With SevenNet-0 (machine-learned potential), we obtain for Ta3NbFe12 in Im-3m a compression modulus of 145 GPa.

With r2SCAN+rVV10, we obtain for a gold-for-titanium substitution in D022 TiAl$_{3}$ (1/9 substitution) an average DOS within approximately ±0.4 eV of the Fermi level of 0.419 states/eV per atom.

With LDA, we obtain for a neutral oxygen-site vacancy (next to 1 Cd and 3 Sc) in Sc$_{4}$CdZnO$_{8}$ in F$\bar{4}$3m (28-atom supercell, elemental reference states) (remark: doubtful: it includes the strain energy of another functional's geometry) a ΔE$_{f}$ of 5.21 eV.

With HSE, we obtain for W$_{4}$Mo$_{4}$Cr (010) in Fmmm (18.7 Å thick layer) (remark: doubtful: it includes the strain energy of another functional's geometry) a specific surface energy of 3.59 J/m^2.

Calculations on Ca$_{2}$Pd$_{2}$Au$_{3}$ (100) in C2/m (13.4 Å thick layer) with r2SCAN+SOC yield a work function of 3.35 eV.

With LDA, we obtain for Ba$_{2}$MgBi$_{2}$ (100) in Cmc2$_{1}$ (9.9 Å thick layer) an electron affinity (EA) of 3.29 eV.

With LDA, we obtain for ScNiSn in Pnma an average DOS within approximately ±0.4 eV of the Fermi level of 0.592 states/eV per atom.

With r²SCAN, we obtain for RbNaPb$_{2}$SbAs in Cm a harmonic mean of the directional hole effective masses of 0.417 m_e, a G$_{VRH}$ of 12.23 GPa, a VRH Young's modulus of 31.03 GPa, a largest normal-mode wavenumber at the simulation cell's Brillouin-zone center of 174.0 cm^-1, an E$_{mix}$ (ref. RbNaPb$_{2}$As$_{2}$ and RbNaPb$_{2}$Sb$_{2}$, both P3m1) of 8.266 meV atom⁻¹ and a Poisson's ratio ν$_{H}$ in the Hill approximation of 0.268.

With LDA, we obtain for Ni$_{2}$AuInSb (11$\bar{2}$0) in P3m1 (8.5 Å thick layer) (remark: doubtful: it includes the strain energy of another functional's geometry) a specific surface energy of 1.37 J/m^2.

Calculations on Mn$_{3}$Cr$_{5}$Co$_{4}$Ge$_{4}$ in P$\bar{4}$3m with GGA-PBEsol (remark: doubtful) yield an average DOS within approximately ±0.4 eV of the Fermi level of 0.577 states/eV per atom, a spin polarization ratio near the Fermi energy of 59.26 %, a largest atomic spin magnetic moment of 2.691 Bohr magnetons and an E$_{mix}$ (ref. Cr$_{2}$CoGe and Mn$_{2}$CoGe, both F$\bar{4}$3m) of -38.53 meV atom⁻¹.

With optPBE-vdW, we obtain for a molybdenum-for-manganese substitution in L12 MnNi$_{3}$ (1/8 substitution) (remark: doubtful: it includes the strain energy of another functional's geometry) a ΔE$_{sub}$ of 0.03 eV.

With r2SCAN+rVV10, we obtain for CoPtSe$_{4}$ in P2/m an E$_{f}$ of -0.39 eV atom⁻¹.